Computed values

According to DD-PBE0 on HSE06 geometries, the Hf-Hf pair (Hf(Al)–Hf(Al)) in θ-Al2O3 (C2/m) (charge +1, spin 1/2, on the Al site with 6 O at a mean 1.93 Å and the Al site with 6 O at a mean 1.93 Å, about Cs symmetry, nucleus: O with 2 Al at 1.79 to 1.94 Å and 2 Hf at 2.15 to 2.16 Å, 2.15 Å from the atom with the most spin) has an isotropic ¹⁷O hyperfine coupling a of 2.29 MHz, an axial ¹⁷O hyperfine coupling b (A∥ = a + 2b) of -4.50 MHz, a quadrupole coupling eQVzz/h of ¹⁷O of -1.75 MHz and a net spin on the atom (in its Voronoi cell) of 0.066 electrons.

According to DD-PBE0 on HSE06 geometries, the Ca-vacancy pair (Ca(Hf)–V(O)) in m-HfO2 (charge +1, spin 1/2, on the O site with 3 Hf at a mean 2.08 Å, about C1 symmetry, nucleus: O with 2 Hf at 1.98 to 2.06 Å and 1 Ca at 2.25 Å, 2.81 Å from the atom with the most spin) (remark: this charge is never the stable one) has an isotropic ¹⁷O hyperfine coupling a of -6.04 MHz, an axial ¹⁷O hyperfine coupling b (A∥ = a + 2b) of -6.49 MHz, a quadrupole coupling eQVzz/h of ¹⁷O of 1.58 MHz and a net spin on the atom (in its Voronoi cell) of 0.036 electrons.

At the HSE06 hybrid DFT level, the Ga-N pair (Ga(Hf)–N(O)) in ordered Hf0.5Zr0.5O2 (Pc) (polar orthorhombic phase, Hf and Zr in alternate (001) planes, charge +3, spin 1/2, on the O site with 1 Hf and 2 Zr at a mean 2.11 Å, about C1 symmetry, nucleus: O with 1 Ga at 1.88 Å, 2 Zr at 2.17 to 2.27 Å and 1 Hf at 2.25 Å, 2.83 Å from the atom with the most spin) shows an isotropic ¹⁷O hyperfine coupling a of -2.45 MHz, an axial ¹⁷O hyperfine coupling b (A∥ = a + 2b) of -2.15 MHz, a quadrupole coupling eQVzz/h of ¹⁷O of -2.22 MHz, a field-gradient asymmetry η of 0.50, a net spin on the atom (in its Voronoi cell) of 0.011 electrons and a net p spin on the atom (in its PAW sphere) of 0.009 electrons.

At the r2SCAN on HSE06 geometries level, the Cl-Nb pair (Cl(O)–Nb(Zr)) in monoclinic ZrO2 (charge 0, spin 1, on the O site with 3 Zr at a mean 2.09 Å, about C1 symmetry, nucleus: O with 2 Zr at 2.04 to 2.08 Å and 1 Nb at 2.16 Å, 2.16 Å from the atom with the most spin) (remark: in a test radical the isotropic part was over 25% off the all-electron value) shows an isotropic ¹⁷O hyperfine coupling a of -0.51 MHz and an axial ¹⁷O hyperfine coupling b (A∥ = a + 2b) of -1.27 MHz.